DFT results

Task: estimate the rev-vdW-DF2 result for CsLiI2 (space group No. 129) (remark: without LO-TO splitting).
Answer: highest Γ-point phonon frequency 335 cm^-1

Task: estimate the PET-MAD-S 1.6 (machine-learned potential) result for CaTaIr (space group No. 129) (remark: without LO-TO splitting).
Answer: highest Γ-point phonon frequency 207 cm^-1

Task: estimate the PET-OMat-S (machine-learned potential) result for CaLa4N4 (space group No. 87) (remark: without LO-TO splitting).
Answer: highest Γ-point phonon frequency 397 cm^-1

Q: What does DFT-PBEsol give for PdCu2Al (space group No. 216) (remark: without LO-TO splitting)?
A: The highest Γ-point phonon frequency is 283 cm^-1.